{"formula": "ordered Ga0.75Al0.25P", "sg": "P-43m, no. 215", "case": "point defect B_i, an ordered alloy", "xc": "r2SCAN with HSE06 band edges", "remark": "a lower state may be missing; a charge may not be stable", "zero-phonon line for hole capture in charge state 0 [eV]": 1.50, "lattice reorganization energy λ (h⁺ capture, initial q = 0) [eV]": 0.11, "emission bandwidth at 300 K for hole capture by a center of charge 0 [eV]": 0.18}
{"formula": "ordered AlSb0.75As0.25", "sg": "P-43m, no. 215", "case": "point defect Fe_i, an ordered alloy", "xc": "DD-RSH-CAM", "remark": "a lower state may be missing; a less sure level; this method missed its lab check on levels", "zero-phonon line for hole capture in charge state +1 [eV]": 0.81, "lattice reorganization energy λ (h⁺ capture, initial q = +1) [eV]": 0.14, "average vibrational quantum for hole capture by a center of charge +1 [meV]": 37, "lower-bound estimate of the Huang–Rhys parameter S for hole trapping in charge state +1": 3.8, "classical hole capture barrier from the configuration coordinate diagram (initial charge +1) [eV]": 0.81, "vertical emission energy for radiative hole capture by the +1 state [eV]": 0.67}
{"formula": "tantalum(V) nitride", "sg": "Cmcm, no. 63", "case": "point defect K_Ta, on the 8f site with 6 N neighbours at a mean 2.09 Å", "xc": "DD-RSH-CAM", "remark": "a charge may not be stable", "zero-phonon line for electron capture in charge state +3 [eV]": 1.89, "Franck–Condon shift for electron capture at charge +3 [eV]": 0.74, "mean phonon energy ħω for electron capture at q = +3 [meV]": 63, "lower-bound estimate of the Huang–Rhys parameter S for electron trapping in charge state +3": 11.7, "classical barrier for nonradiative electron capture in the +3 charge state [eV]": 0.44, "PL peak position for radiative electron capture by the +3 charge state [eV]": 1.14}
{"formula": "MgZnSe2", "sg": "P-4m2", "case": "Ti on Mg's site, an ordered alloy", "xc": "r2SCAN+rVV10 with HSE06 band edges", "remark": "this method missed its lab check on levels", "zero-phonon line for hole capture in charge state 0 [eV]": 1.91, "lattice reorganization energy λ (h⁺ capture, initial q = 0) [eV]": 0.38, "average vibrational quantum for hole capture by a center of charge 0 [meV]": 25, "lower-bound estimate of the Huang–Rhys parameter S for hole trapping in charge state 0": 15.2, "classical hole capture barrier from the configuration coordinate diagram (initial charge 0) [eV]": 1.53, "emission bandwidth at 300 K for hole capture by a center of charge 0 [eV]": 0.34}
{"formula": "cubic lanthana", "sg": "Ia-3, no. 206", "case": "point defect S_O", "xc": "r2SCAN with HSE06 band edges", "zero-phonon line for electron capture in charge state +2 [eV]": 2.81, "Franck–Condon shift for electron capture at charge +2 [eV]": 2.04, "mean phonon energy ħω for electron capture at q = +2 [meV]": 43, "lower-bound estimate of the Huang–Rhys parameter S for electron trapping in charge state +2": 47.0, "classical barrier for nonradiative electron capture in the +2 charge state [eV]": 0.07}
{"formula": "tungsten(VI) oxide", "sg": "P21/c, no. 14", "case": "point defect Au_W", "xc": "r2SCAN with HSE06 band edges", "zero-phonon line for electron capture in charge state 0 [eV]": 1.68, "Franck–Condon shift for electron capture at charge 0 [eV]": 1.66}
{"formula": "2H-molybdenum diselenide", "case": "point defect Li_Mo", "xc": "DD-RSH-CAM", "zero-phonon line for hole capture in charge state -2 [eV]": 0.83, "lattice reorganization energy λ (h⁺ capture, initial q = -2) [eV]": 0.04, "vertical emission energy for radiative hole capture by the -2 state [eV]": 0.78, "emission bandwidth at 300 K for hole capture by a center of charge -2 [eV]": 0.11}
{"formula": "ordered Mg0.75Cd0.25Te", "sg": "P-43m, no. 215", "case": "point defect Na_Cd, an ordered alloy", "xc": "DFT-HSE06", "remark": "not converged with the cell's size; a lower state may be missing; a charge may not be stable; not checked against measurements", "zero-phonon line for electron capture in charge state 0 [eV]": 2.44, "Franck–Condon shift for electron capture at charge 0 [eV]": 0.41, "mean phonon energy ħω for electron capture at q = 0 [meV]": 23, "lower-bound estimate of the Huang–Rhys parameter S for electron trapping in charge state 0": 18.1, "classical barrier for nonradiative electron capture in the 0 charge state [eV]": 2.51, "PL peak position for radiative electron capture by the 0 charge state [eV]": 2.03}
{"formula": "ordered In0.25Al0.75P", "sg": "P-43m, no. 215", "case": "point defect K_In, an ordered alloy", "xc": "DFT-HSE06", "zero-phonon line for electron capture in charge state -1 [eV]": 1.01, "Franck–Condon shift for electron capture at charge -1 [eV]": 0.22, "mean phonon energy ħω for electron capture at q = -1 [meV]": 38, "classical barrier for nonradiative electron capture in the -1 charge state [eV]": 0.70, "PL peak position for radiative electron capture by the -1 charge state [eV]": 0.79, "emission linewidth at 300 K for electron capture by the -1 charge state [eV]": 0.27}
{"formula": "c-boron nitride", "case": "point defect Si_i", "xc": "DFT-HSE06", "remark": "a lower state may be missing; the guest may have taken a host atom's site; this method missed its lab check on levels", "zero-phonon line for hole capture in charge state 0 [eV]": 3.14, "lattice reorganization energy λ (h⁺ capture, initial q = 0) [eV]": 0.93, "average vibrational quantum for hole capture by a center of charge 0 [meV]": 124, "lower-bound estimate of the Huang–Rhys parameter S for hole trapping in charge state 0": 7.6, "classical hole capture barrier from the configuration coordinate diagram (initial charge 0) [eV]": 1.31, "vertical emission energy for radiative hole capture by the 0 state [eV]": 2.21}
{"formula": "inverse spinel zinc orthostannate", "sg": "P4122, no. 91", "case": "point defect Mo_i", "xc": "DD-RSH-CAM", "remark": "a lower state may be missing; the guest may have taken a host atom's site; this method missed its lab check on levels", "zero-phonon line for hole capture in charge state +3 [eV]": 2.65, "lattice reorganization energy λ (h⁺ capture, initial q = +3) [eV]": 1.14, "average vibrational quantum for hole capture by a center of charge +3 [meV]": 70, "lower-bound estimate of the Huang–Rhys parameter S for hole trapping in charge state +3": 16.3, "classical hole capture barrier from the configuration coordinate diagram (initial charge +3) [eV]": 0.50, "vertical emission energy for radiative hole capture by the +3 state [eV]": 1.51}
{"formula": "ordered In0.75Al0.25As", "sg": "P-43m, no. 215", "case": "point defect Pd_i, an ordered alloy", "xc": "DD-RSH-CAM", "remark": "a lower state may be missing; this method missed its lab check on levels", "zero-phonon line for electron capture in charge state +1 [eV]": 0.99, "Franck–Condon shift for electron capture at charge +1 [eV]": 0.17, "mean phonon energy ħω for electron capture at q = +1 [meV]": 23, "classical barrier for nonradiative electron capture in the +1 charge state [eV]": 1.00, "PL peak position for radiative electron capture by the +1 charge state [eV]": 0.82, "emission linewidth at 300 K for electron capture by the +1 charge state [eV]": 0.23}
{"formula": "Al2SbAs", "sg": "P-4m2", "case": "vanadium (V, which isn't a vacancy) on Al's site, an ordered alloy", "xc": "DFT-HSE06", "remark": "this method missed its lab check on levels", "zero-phonon line for hole capture in charge state -1 [eV]": 0.98, "lattice reorganization energy λ (h⁺ capture, initial q = -1) [eV]": 0.20, "average vibrational quantum for hole capture by a center of charge -1 [meV]": 27, "lower-bound estimate of the Huang–Rhys parameter S for hole trapping in charge state -1": 7.2, "classical hole capture barrier from the configuration coordinate diagram (initial charge -1) [eV]": 0.78, "vertical emission energy for radiative hole capture by the -1 state [eV]": 0.78}
{"formula": "ordered ZnSe0.25S0.75", "sg": "P-43m, no. 215", "case": "point defect Ti_Zn, an ordered alloy", "xc": "DD-RSH-CAM", "remark": "this method missed its lab check on levels", "zero-phonon line for hole capture in charge state 0 [eV]": 2.02, "lattice reorganization energy λ (h⁺ capture, initial q = 0) [eV]": 0.36, "average vibrational quantum for hole capture by a center of charge 0 [meV]": 36, "lower-bound estimate of the Huang–Rhys parameter S for hole trapping in charge state 0": 10.1, "classical hole capture barrier from the configuration coordinate diagram (initial charge 0) [eV]": 1.89, "vertical emission energy for radiative hole capture by the 0 state [eV]": 1.66}
{"formula": "alpha-TeO2", "sg": "P41212", "case": "vanadium (V, which isn't a vacancy) on Te's site", "xc": "DFT-HSE06", "remark": "this method missed its lab check on levels", "zero-phonon line for hole capture in charge state -1 [eV]": 2.31, "lattice reorganization energy λ (h⁺ capture, initial q = -1) [eV]": 1.28, "average vibrational quantum for hole capture by a center of charge -1 [meV]": 76, "lower-bound estimate of the Huang–Rhys parameter S for hole trapping in charge state -1": 16.9, "classical hole capture barrier from the configuration coordinate diagram (initial charge -1) [eV]": 0.20, "vertical emission energy for radiative hole capture by the -1 state [eV]": 1.02}
{"formula": "MgZnO2", "sg": "Pmc21", "case": "Cr on Mg's site, an ordered alloy", "xc": "DFT-HSE06", "remark": "this method missed its lab check on levels", "zero-phonon line for electron capture in charge state +2 [eV]": 2.01, "Franck–Condon shift for electron capture at charge +2 [eV]": 1.35, "mean phonon energy ħω for electron capture at q = +2 [meV]": 86, "lower-bound estimate of the Huang–Rhys parameter S for electron trapping in charge state +2": 15.7, "classical barrier for nonradiative electron capture in the +2 charge state [eV]": 0.08}
{"formula": "wurtzite CdSe", "sg": "P63mc", "case": "Rh on Cd's site", "xc": "r2SCAN+rVV10 with HSE06 band edges", "zero-phonon line for electron capture in charge state +1 [eV]": 1.14, "Franck–Condon shift for electron capture at charge +1 [eV]": 0.26, "mean phonon energy ħω for electron capture at q = +1 [meV]": 21, "lower-bound estimate of the Huang–Rhys parameter S for electron trapping in charge state +1": 12.5, "classical barrier for nonradiative electron capture in the +1 charge state [eV]": 0.75, "emission linewidth at 300 K for electron capture by the +1 charge state [eV]": 0.28}
{"formula": "zircon-type ZrSiO4", "case": "point defect P_O", "xc": "r2SCAN with HSE06 band edges", "remark": "this method missed its lab check on levels", "zero-phonon line for hole capture in charge state -1 [eV]": 3.91, "lattice reorganization energy λ (h⁺ capture, initial q = -1) [eV]": 0.84, "average vibrational quantum for hole capture by a center of charge -1 [meV]": 73, "lower-bound estimate of the Huang–Rhys parameter S for hole trapping in charge state -1": 11.4, "classical hole capture barrier from the configuration coordinate diagram (initial charge -1) [eV]": 2.82, "emission bandwidth at 300 K for hole capture by a center of charge -1 [eV]": 0.62}
{"formula": "HfSiO4", "sg": "I41/amd", "case": "Rh on Si's site", "xc": "DFT-HSE06", "zero-phonon line for electron capture in charge state 0 [eV]": 3.98, "Franck–Condon shift for electron capture at charge 0 [eV]": 0.91, "mean phonon energy ħω for electron capture at q = 0 [meV]": 77, "classical barrier for nonradiative electron capture in the 0 charge state [eV]": 2.62, "PL peak position for radiative electron capture by the 0 charge state [eV]": 3.08, "emission linewidth at 300 K for electron capture by the 0 charge state [eV]": 0.65}
{"formula": "Al8SbAs7", "sg": "F-43m", "case": "interstitial Zn, an ordered alloy", "xc": "DD-RSH-CAM", "remark": "a lower state may be missing; this method missed its lab check on levels", "zero-phonon line for hole capture in charge state +1 [eV]": 1.03, "lattice reorganization energy λ (h⁺ capture, initial q = +1) [eV]": 0.48, "vertical emission energy for radiative hole capture by the +1 state [eV]": 0.55, "emission bandwidth at 300 K for hole capture by a center of charge +1 [eV]": 0.38}
{"formula": "ZnTe", "case": "K on the Zn site", "xc": "DD-RSH-CAM", "remark": "a charge may not be stable; this method missed its lab check on levels", "zero-phonon line for electron capture in charge state 0 [eV]": 2.16, "Franck–Condon shift for electron capture at charge 0 [eV]": 0.65, "PL peak position for radiative electron capture by the 0 charge state [eV]": 1.52, "emission linewidth at 300 K for electron capture by the 0 charge state [eV]": 0.44}
{"formula": "wurtzite indium(III) nitride", "case": "point defect Pd_In", "xc": "r2SCAN with HSE06 band edges", "remark": "an unsure finite-size correction; a lower state may be missing; this method missed its lab check on levels", "zero-phonon line for hole capture in charge state +1 [eV]": 0.35, "lattice reorganization energy λ (h⁺ capture, initial q = +1) [eV]": 0.14, "classical hole capture barrier from the configuration coordinate diagram (initial charge +1) [eV]": 0.07}
{"formula": "2H-MoTe2", "sg": "P63/mmc", "case": "Er on Mo's site", "xc": "r2SCAN+rVV10 with HSE06 band edges", "remark": "the carriers may be the host's own; this method missed its lab check on levels", "zero-phonon line for electron capture in charge state 0 [eV]": 0.72, "Franck–Condon shift for electron capture at charge 0 [eV]": 0.06, "emission linewidth at 300 K for electron capture by the 0 charge state [eV]": 0.13}
{"formula": "α-molybdenum(VI) oxide", "case": "point defect B_Mo", "xc": "r2SCAN+rVV10 with HSE06 band edges", "zero-phonon line for hole capture in charge state 0 [eV]": 2.00}
{"formula": "wurtzite ZnO", "sg": "P63mc", "case": "Si on O's site", "xc": "r2SCAN with HSE06 band edges", "remark": "an unsure finite-size correction", "zero-phonon line for electron capture in charge state +3 [eV]": 1.35}
{"formula": "zinc-blende GaSb", "sg": "F-43m", "case": "vanadium (V, which isn't a vacancy) on Ga's site", "xc": "DD-RSH-CAM", "remark": "an unsure finite-size correction; this method missed its lab check on levels", "zero-phonon line for electron capture in charge state 0 [eV]": 0.55}
{"formula": "Bi3SbTe6", "sg": "R-3m, no. 166", "case": "point defect C_Te, an ordered alloy, on the 6c site with 3 Bi neighbours at a mean 3.07 Å", "xc": "DD-RSH-CAM", "remark": "a lower state may be missing; this method missed its lab check on levels", "zero-phonon line for electron capture in charge state -1 [eV]": 0.41, "Franck–Condon shift for electron capture at charge -1 [eV]": 0.32, "mean phonon energy ħω for electron capture at q = -1 [meV]": 13, "lower-bound estimate of the Huang–Rhys parameter S for electron trapping in charge state -1": 25.3, "classical barrier for nonradiative electron capture in the -1 charge state [eV]": 0.01}
{"formula": "ordered In0.25Al0.75As", "sg": "P-43m, no. 215", "case": "point defect Zr_In, an ordered alloy", "xc": "DFT-HSE06", "remark": "this method missed its lab check on levels", "zero-phonon line for hole capture in charge state 0 [eV]": 1.39, "lattice reorganization energy λ (h⁺ capture, initial q = 0) [eV]": 0.13, "vertical emission energy for radiative hole capture by the 0 state [eV]": 1.26, "emission bandwidth at 300 K for hole capture by a center of charge 0 [eV]": 0.19}
{"formula": "hawleyite (cadmium sulphide)", "case": "point defect Pt_i", "xc": "DFT-HSE06", "remark": "a lower state may be missing; this method missed its lab check on levels", "zero-phonon line for electron capture in charge state +1 [eV]": 1.26, "Franck–Condon shift for electron capture at charge +1 [eV]": 0.42, "mean phonon energy ħω for electron capture at q = +1 [meV]": 30, "lower-bound estimate of the Huang–Rhys parameter S for electron trapping in charge state +1": 14.3, "classical barrier for nonradiative electron capture in the +1 charge state [eV]": 0.41, "PL peak position for radiative electron capture by the +1 charge state [eV]": 0.83}
{"formula": "rhombohedral BTO", "case": "point defect Si_O", "xc": "r2SCAN with HSE06 band edges", "zero-phonon line for hole capture in charge state +2 [eV]": 2.86, "lattice reorganization energy λ (h⁺ capture, initial q = +2) [eV]": 0.69, "average vibrational quantum for hole capture by a center of charge +2 [meV]": 77, "lower-bound estimate of the Huang–Rhys parameter S for hole trapping in charge state +2": 9.0, "classical hole capture barrier from the configuration coordinate diagram (initial charge +2) [eV]": 1.69, "emission bandwidth at 300 K for hole capture by a center of charge +2 [eV]": 0.57}
{"formula": "ordered Ga0.875Al0.125As", "sg": "F-43m, no. 216", "case": "point defect Hf_Ga, an ordered alloy, on the 24g site with 4 As neighbours at a mean 2.46 Å", "xc": "DD-RSH-CAM", "remark": "this method missed its lab check on levels", "zero-phonon line for hole capture in charge state 0 [eV]": 1.35, "lattice reorganization energy λ (h⁺ capture, initial q = 0) [eV]": 0.08, "vertical emission energy for radiative hole capture by the 0 state [eV]": 1.28, "emission bandwidth at 300 K for hole capture by a center of charge 0 [eV]": 0.15}
{"formula": "rhombohedral germanium monotelluride", "case": "point defect Re_Ge", "xc": "DD-RSH-CAM", "remark": "a charge may not be stable; this method missed its lab check on levels", "zero-phonon line for hole capture in charge state 0 [eV]": 0.27, "lattice reorganization energy λ (h⁺ capture, initial q = 0) [eV]": 0.09, "vertical emission energy for radiative hole capture by the 0 state [eV]": 0.18, "emission bandwidth at 300 K for hole capture by a center of charge 0 [eV]": 0.16}